DFT results

Q: What does HSE06 give for MgCd$_2$HgTe$_4$ in Pm (at 2 GPa)?
A: The lowest zone-center optical phonon frequency (negative if imaginary) is 20.82 cm⁻¹.

Task: estimate the PET-OMat-S (machine-learned potential) result for SrGaB$_2$O$_6$ in R-3 (+0.5% biaxial strain in the (0001) plane).
Answer: lowest zone-center optical phonon frequency (negative if imaginary) 115.8 cm⁻¹

Q: What does PBEsol give for MgGa$_2$Se$_3$Te in P1?
A: The lowest zone-center optical phonon frequency (negative if imaginary) is 65.65 cm⁻¹, the ε$_∞$ (isotropic average) is 7.494 and the polarization-averaged long-wavelength refractive index is 2.737.

Task: estimate the HSE06 result for MoZn$_2$Al in P4/mmm (+3% shear strain between [100] and [001]).
Answer: lowest zone-center optical phonon frequency (negative if imaginary) 168.4 cm⁻¹

Task: estimate the r2SCAN result for ZrTiZn in I4mm.
Answer: lowest zone-center optical phonon frequency (negative if imaginary) 161.5 cm⁻¹

Q: What does r2SCAN give for Ni3Ag in Pm-3m (on the lattice of Ni3In)?
A: The lowest zone-center optical phonon frequency (negative if imaginary) is 118.4 cm⁻¹.

Q: What does PBEsol give for WSiC$_2$ in R3m?
A: The lowest zone-center optical phonon frequency (negative if imaginary) is 133.3 cm⁻¹.

Task: estimate the PET-MAD-S 1.6 (machine-learned potential) result for ZrSi2-type hafnium digermanide (+1.5% biaxial strain in the (001) plane, other dimensions held).
Answer: lowest zone-center optical phonon frequency (negative if imaginary) 67.39 cm⁻¹

Q: What does HSEsol give for ZrTa$_2$C$_2$ in Immm?
A: The lowest zone-center optical phonon frequency (negative if imaginary) is 162.3 cm⁻¹.

Q: What does PBEsol give for TaNb$_4$Mo in Cmmm (-2% uniaxial strain along [100])?
A: The lowest zone-center optical phonon frequency (negative if imaginary) is 114.9 cm⁻¹.

Q: What does PET-OMat-S (machine-learned potential) give for Nb$_4$Rh$_4$Sn$_3$Sb in P-43m (+1% biaxial strain in the (111) plane, other dimensions held)?
A: The lowest zone-center optical phonon frequency (negative if imaginary) is 90.88 cm⁻¹.

Q: What does PBEsol give for RbInS$_2$ in I4/mcm?
A: The lowest zone-center optical phonon frequency (negative if imaginary) is 63.37 cm⁻¹, the ε$_∞$ (isotropic average) is 4.937, the polarization-averaged long-wavelength refractive index is 2.222 and the birefringence Δn (n$_e$ − n$_o$) is 0.304.

Q: What does r2SCAN give for Y$_2$Sc$_3$In$_2$N$_7$ in R3m (-4.5% biaxial strain in the (0001) plane, other dimensions held)?
A: The lowest zone-center optical phonon frequency (negative if imaginary) is 73.98 cm⁻¹.

Q: What does PBEsol give for Ir$_2$PtNiAl$_2$ in P4mm?
A: The lowest zone-center optical phonon frequency (negative if imaginary) is 88.75 cm⁻¹.

Task: estimate the r2SCAN result for In$_3$Ga$_3$AlP$_7$ in R3m.
Answer: lowest zone-center optical phonon frequency (negative if imaginary) 36.06 cm⁻¹

Task: estimate the HSE06 result for VPd3 in Pm-3m (+1.5% uniaxial strain along [111]) (remark: not the ground state; doubtful).
Answer: lowest zone-center optical phonon frequency (negative if imaginary) 98.12 cm⁻¹